DFT results

HSE06 run on C dangling bond with three Si back-bonds and added CH3 near the SiO2 interface on the polar faces of 4H-SiC, 0.9 Å into the 4H-SiC from its (000-1) carbon-face interface with SiO2 (interface 2) (remark: one site in one model; shallow levels aren't counted; a lower structure may be missing; its depth differs with its charge) finished: stable charge across the gap of 4H-SiC = 0.00 e